Calculated properties

| compound | symmetry | theory | distance to the next valence band [eV] |
|---|---|---|---|
| RbThSe2F | P2_1/m | r2SCAN+rVV10 | 0.01 |
| La2Te2S | Ibam | r2SCAN+rVV10 | 0.31 |
| C11H10O4 | P-1 | r2SCAN+rVV10 | 0.02 |
| IrI3 | R-3 | r2SCAN+rVV10 | 0.11 |